First-principles data

## Co4Pt5 [I4/mmm], gold substitutional on platinum (next to 8 Co and 4 Pt), sublattice concentration 1/15
DFT (PBEsol) results
density of states within about 0.4 eV of the Fermi level: 1.027 states/eV per atom
spin polarisation near the Fermi level: -43.71 %
largest spin moment on one atom: 1.933 μB

## Sr2PtCu3As4 [P-4m2], lead substitutional on arsenic (site 2 of 3), 25% Pb doping
DFT-LDA results
density of states within about 0.4 eV of the Fermi level: 0.351 states/eV per atom

## Hf4BN2 [Cmcm]
r2SCAN meta-GGA results
remark: doubtful: the average over energy may be far from the value at the Fermi level itself, and can even change the other way
density of states within about 0.4 eV of the Fermi level: 0.332 states/eV per atom

## La3Cu [Pnma], cobalt substitutional on copper, 12.5% Co doping
r²SCAN+SOC results
density of states within about 0.4 eV of the Fermi level: 1.176 states/eV per atom

## MgScAu4Zn2 [R-3m], neutral Mg-on-Zn antisite, 32-atom cell
OFR2 results
density of states within about 0.4 eV of the Fermi level: 0.350 states/eV per atom

## ZnW8N9 [R3m], far pair
r²SCAN+SOC results
remark: doubtful: the average over energy may be far from the value at the Fermi level itself, and can even change the other way
density of states within about 0.4 eV of the Fermi level: 0.409 states/eV per atom

## NbVC [P3m1], sulfur substitutional on carbon (next to 6 V), sublattice concentration 1/12
SOGGA11 results
density of states within about 0.4 eV of the Fermi level: 0.623 states/eV per atom

## Ba2RuRhGe2 [P-4m2], Ni substituting for Rh, 1 in 4
WC results
density of states within about 0.4 eV of the Fermi level: 0.606 states/eV per atom

## PdNiGe [P4/nmm], platinum substitutional on nickel, sublattice concentration 1/8
HISS results
density of states within about 0.4 eV of the Fermi level: 0.129 states/eV per atom

## PtCo2CuRuAl5 [Cm]
DFT (PBEsol) results
density of states within about 0.4 eV of the Fermi level: 0.623 states/eV per atom
energy of mixing from PtCo2Cu2Al5 and PtCo2Ru2Al5 in the C2/m structure: -1.273 meV/atom

## Sc5Si2Te [Fmmm], neutral tellurium-on-scandium antisite (9-fold site), cell size N_atoms = 32
r2SCAN meta-GGA results
density of states within about 0.4 eV of the Fermi level: 1.000 states/eV per atom

## Ca3Ag2Al7 [R-3m], palladium substitutional on silver, sublattice concentration 1/8
HSE06 hybrid DFT results
density of states within about 0.4 eV of the Fermi level: 0.330 states/eV per atom

## Zr10MnSb5 [C2], neutral zirconium monovacancy (15-fold site), cell size N_atoms = 32
DFT (PBEsol) results
density of states within about 0.4 eV of the Fermi level: 0.888 states/eV per atom
spin polarisation near the Fermi level: 1.80 %
net spin moment of the cell: 2.43 μB
largest spin moment on one atom: 2.284 μB

## ZnMn2Te4 [I4_1/amd], aluminum substitutional on zinc, sublattice concentration 1/4
r2SCAN meta-GGA results
density of states within about 0.4 eV of the Fermi level: 0.346 states/eV per atom
spin polarisation near the Fermi level: 90.85 %
net spin moment of the cell: 32.99 μB
largest spin moment on one atom: 4.275 μB

## Ta8VN9 [R3m], long dopant–dopant distance
DFT-LDA results
density of states within about 0.4 eV of the Fermi level: 0.091 states/eV per atom

## Ti2Ni9Zn [P4/mmm], neutral titanium-on-zinc antisite, cell size N_atoms = 48
DFT (PBEsol) results
density of states within about 0.4 eV of the Fermi level: 0.821 states/eV per atom
net spin moment of the cell: 0.001 μB
largest spin moment on one atom: 0.000 μB

## AgNiTe2 [R-3m], neutral nickel interstitial, cell size N_atoms = 28
r2SCAN meta-GGA results
density of states within about 0.4 eV of the Fermi level: 0.547 states/eV per atom

## CaMg6In4 [P-6m2]
DFT-LDA results
density of states within about 0.4 eV of the Fermi level: 0.366 states/eV per atom

## Au2Ag7Sn3 [Amm2]
HSE06 hybrid DFT results
remark: doubtful
density of states within about 0.4 eV of the Fermi level: 0.275 states/eV per atom

## BaPd2PSb [I4/mmm], neutral Pd vacancy (next to 4 Sb), 30-atom cell
DFT (PBEsol) results
density of states within about 0.4 eV of the Fermi level: 0.433 states/eV per atom

## MnFe3N4 [I-42m], cobalt substitutional on manganese, sublattice concentration 1/4
r2SCAN meta-GGA results
density of states within about 0.4 eV of the Fermi level: 0.668 states/eV per atom

## Zr3Pt3AlGa2 [Amm2]
DFT (PBEsol) results
density of states within about 0.4 eV of the Fermi level: 0.386 states/eV per atom

## Hf2Ti2VN5 [R-3m]
HSE06 hybrid DFT results
density of states within about 0.4 eV of the Fermi level: 0.374 states/eV per atom

## TiAgCu4 [F-43m], neutral titanium monovacancy, cell size N_atoms = 24
r²SCAN+SOC results
density of states within about 0.4 eV of the Fermi level: 0.581 states/eV per atom